Computed values

a free-standing (-201) film of 2 cation layers cut from θ (C2/m) Al2O3 (indexed on a 11.8 × 2.9 × 5.6 Å cell, bare) was studied in r2SCAN+rVV10 (remark: not checked against measurements; the film left that phase as it relaxed, and what it became depends on the search; the k-mesh can miss a band edge), where its ionisation energy (face with the higher vacuum level) equals 8.51 eV, its ionisation energy (face with the lower vacuum level) equals 6.86 eV, its electron affinity (face with the higher vacuum level) equals 4.05 eV, its electron affinity (face with the lower vacuum level) equals 2.41 eV and its calculated band gap (counting any surface states) equals 4.45 eV.
Within r2SCAN with half a core hole, an O atom (neighbours Zn at 2.00 Å (which has 4 O), In at 2.10 Å (5 O), In at 2.11 Å (6 O), Zn at 2.13 Å (4 O); 2.59 Å from the defect) at an O vacancy (charge 0; the missing O was bonded to 2 In and 2 Zn; nearest metals In at 1.4 Å, Zn at 2.2 Å, Zn at 2.6 Å, Zn at 2.6 Å and In at 2.7 Å) in amorphous In-Ga-Zn oxide (In:Ga:Zn = 5:1:6) (1 eV broadening, energy scale calibrated to ZnO's measured peak) (remark: not checked against measurements; a learned potential made the glass) is found to have a peak cross-section of the O K-edge absorption (1st of 3 peaks) of 1.14 Mb, a peak cross-section of the O K-edge absorption (2nd of 3 peaks) of 0.84 Mb and a peak cross-section of the O K-edge absorption (3rd of 3 peaks) of 0.56 Mb.
single Ti atom on free-standing monolayer 1H-WSe2 with a V_WSe6 vacancy complex (one W and its six Se neighbours missing) was studied in HSE06+rVV10 on r2SCAN+rVV10 geometries (remark: not checked against measurements; may not be converged; the empty opening is metastable; leaving the opening costs more; this method shows no barrier at that structure), where its barrier to pass through the sheet from where it lands equals -0.23 eV.
Within LAK + Landauer transport, Zn at the Σ5 (210)[001] symmetric tilt grain boundary in fcc Ir (substituted for Ir, areal solute concentration 3.03 atoms/nm²) (remark: the same calculation in r2SCAN missed its lab check on pure metals' clean boundaries; may not be converged) is found to have a specific resistance added to the clean boundary's of 0.346 fΩ m², a specific resistance of 0.831 fΩ m², a mean electron reflection probability of 62.6 % and a Landauer conductance per area of 0.7541 ×10¹⁵ S/m².
Within r2SCAN+rVV10//rev-vdW-DF2, the reaction of adsorbed Zn(C2H5) with adsorbed H to form adsorbed Zn and adsorbed C2H6 on Ru(0001) (remark: the same calculation in rev-vdW-DF2 missed its lab check) is found to have an activation barrier from the separately adsorbed reactants of 1.35 eV.
The reaction Si-O + HF → Si-F + H-O of one molecule with one Si-O bond in a-MgSiO3 (for one 1.65 Å Si–O bond chosen for a low-energy transition state, attacked Si bonded to 4 O, leaving O bonded to 1 Si and 2 Mg at 93° and 113° to that bond) was studied in PBE0-D3(BJ) on r2SCAN+rVV10 geometries (remark: the same calculation in r2SCAN+rVV10 missed its lab check on reaction energies; a learned potential made the glass; other bonds change too; the search is unsure in glasses with a metal; the molecule splits at another bond first), where its reaction energy (from the free gas and the empty glass, negative if favourable) equals -0.74 eV.
bare RuO2(110) was studied in rev-vdW-DF2, where its work function equals 5.67 eV.
gaseous ClNO⁻ (doublet, in loosely held pieces, anion of: nitrosyl chloride) was studied in ωB97X-D3(BJ), where its harmonic wavenumber (mode 1 of 3 in ascending order) equals 96 cm-1, its harmonic wavenumber (mode 2 of 3 in ascending order) equals 185 cm-1 and its harmonic wavenumber (mode 3 of 3 in ascending order) equals 1954 cm-1.